Simulation summary

## abstraction reaction Si(CH<sub>3</sub>)<sub>4</sub> + Cl → Si(CH<sub>2</sub>)(CH<sub>3</sub>)<sub>3</sub> + HCl in the gas phase
ωB97X-D3(BJ) results
ΔS‡(298 K, 1 bar) relative to separated reactants on the doublet surface: -96.1 J/(mol K)
ZPE(TS) − ΣZPE(isolated reactants) for the doublet path: -18.1 kJ mol⁻¹

## AlGa<sub>7</sub>As<sub>8</sub> (space group F-43m), H<sub>As</sub>, ordered alloy, 16e site, CN = 4 (Ga), mean bond 2.46 Å
DD-RSH-CAM results
max. stable charge state q: 2 e
lowest stable charge state q: -2 e

## gaseous FeI2(CO)2, name: dicarbonyldiiodoiron
binary-encounter-Bethe (BEB) theory on G0W0 levels//ωB97X-D3(BJ) results
remark: not checked against measurements; a ground state's spin is unsure
electron-impact TICS at 10 eV: 0.435 Å²
electron-impact TICS at 12 eV: 2.42 Å²
electron-impact TICS at 15 eV: 5.36 Å²
electron-impact TICS at 20 eV: 9.32 Å²
electron-impact TICS at 30 eV: 15.1 Å²
electron-impact TICS at 50 eV: 19.2 Å²

## reaction Cu(iPr-amd)* → Cu(CH3CH(CH2)NC(CH3)NCH(CH3)CH3)* + H* on Al-terminated θ-CuAl2(001) precovered with 16.4 H per nm², 1.83 nm² cell, iPr-amd: N,N'-diisopropylacetamidinate
r²SCAN+rVV10//rev-vdW-DF2 results
remark: the same calculation in rev-vdW-DF2 missed its lab check on clean surfaces' barriers; the surface itself rearranges; the layer rearranges into a higher form than its reference, and a lower one may exist; may include a further rebuilding of the surface
E<sub>a</sub> from the adsorbed reactant: 1.92 eV
transition-state energy relative to that on the clean surface, both referenced to the gas phase: 0.65 eV